DFT results

- TiMo2Si2Ge4 [C2, No. 5]: HSE volume 14.5 A^3/atom
- Pb3CdS4 [Imm2, No. 44], In_Pb defect (5-fold site), 1 in 9: B1WC theoretical max. energy gap near EF 0.909 eV, theoretical HOMO-LUMO energy gap ΔEHL 0.000 eV
- CuZnRhO4 [Imma], neutral Cu vacancy, 28-atom cell, from the pure elements: MACE-MPA-0 (machine-learned potential) formation energy 1.72 eV
- CrAlSe3 [Cmc21, No. 36]: HSE theoretical band gap Eg 1.21 eV